DFT results

reaction of OH⁻ with SiF$_3$-CH$_2$OH in water that breaks the Si-C bond (cluster model of an as-made or post-plasma low-k film), plus 3 explicit H2O, etchant conc. 1 M, proceeding associatively | B3LYP-D4/C-PCM (remark: this method missed its lab check) | ΔG(lower → upper point) at T = 25 °C using the barrier-determining pair from ωB97M-V: 153.2 kJ mol⁻¹
Si-N cleavage reaction in silicon nitride wet etching by aqueous OH⁻ (model cluster Si(NH$_2$)$_3$-NH$_2$), associative path, 1 extra explicit water, 1 M etchant | B3LYP-D4/C-PCM (remark: this method missed its lab check; with so few waters the barrier may be far off; ωB97M-V's Si-N barriers are far below those from measured etch rates) | ΔG(lower → upper point) at T = 25 °C using the barrier-determining pair from ωB97M-V: 75.5 kJ mol⁻¹
wet-etch step in which aqueous OH⁻ and N(CH$_3$)$_4$⁺ together break the Si-N bond of the SiCN model Si(CH$_3$)$_3$-NHSiH$_3$, associative mechanism, 3 additional explicit waters, preformed etchant complex at 1 mol/L | B3LYP-D4/C-PCM (remark: this method missed its lab check; ωB97M-V's Si-N barriers are far below those from measured etch rates) | ΔG(lower → upper point) at T = 25 °C using the barrier-determining pair from ωB97M-V: 110.9 kJ mol⁻¹
Ti(OH)$_3$-NHTi(OH)$_3$ + H$_3$PO$_4$ reaction in water (Ti–N cleavage, cluster model of an oxidized Ti nitride surface), 3 extra explicit H2O, [etchant] = 1 M, incoming ligand coordinates to the metal first | B3LYP-D4/C-PCM (remark: this method missed its lab check; rough, as its top isn't a saddle; the metal has fewer neighbors than in many solids, so may react far more easily than its film; the metal may hold too few waters; ωB97M-V's barriers on metals are below measured ones; forms with a further bridge, which can be much lower, were left out) | ΔG(lower → upper point) at T = 25 °C using the barrier-determining pair from ωB97M-V: 35.1 kJ mol⁻¹
aqueous cleavage of the Si-O bond of Si(OH)3-OSO2OH (a cluster model of SiO2 in sulfuric acid) by water (helped by NH3), plus 3 explicit H2O, etchant conc. 1 M, proceeding associatively | B3LYP-D4/C-PCM (remark: this method missed its lab check) | ΔG(lower → upper point) at T = 25 °C using the barrier-determining pair from ωB97M-V: 48.2 kJ mol⁻¹
aqueous cleavage of the Si-N bond of Si(OSi(OH)3)(OH)2-NHSiH3 (a cluster model of nitride with silica on it) by two HF, associative mechanism, 3 additional explicit waters, preformed etchant complex at 1 mol/L | B3LYP-D4/C-PCM (remark: this method missed its lab check; ωB97M-V's Si-N barriers are far below those from measured etch rates) | ΔG(lower → upper point) at T = 25 °C using the barrier-determining pair from ωB97M-V: 23.3 kJ mol⁻¹
H$_3$PO$_4$-assisted hydrolysis of the Si–N bond in the SiCN cluster model Si(OH)$_3$-N(CH$_3$)SiH$_3$ in aqueous solution, plus 3 explicit H2O, etchant conc. 1 M, proceeding associatively | B3LYP-D4/C-PCM (remark: this method missed its lab check; another of the molecules may react from a side branch more easily; ωB97M-V's Si-N barriers are far below those from measured etch rates) | ΔG(lower → upper point) at T = 25 °C using the barrier-determining pair from ωB97M-V: 28.0 kJ mol⁻¹
H$_2$SO$_5$ oxidation of the Si–H bond in Si(OSiH$_3$)$_3$-H in water (cluster model of native oxide on Si), extra explicit H2O: 3, etchant: 1 M and preassociated, oxidation: multistep | B3LYP-D4/C-PCM (remark: this method missed its lab check) | ΔG(lower → upper point) at T = 25 °C using the barrier-determining pair from ωB97M-V: 104.5 kJ mol⁻¹